## (111) face of bare copper, ordered monolayer of the thiol C6H6S (R-SH → RS* + ½ H2, R = phenyl), 3.64 molecules per nm², 1 per cell
rev-vdW-DF2 results
remark: not checked against measurements
work function of the unfunctionalized surface: 5.07 eV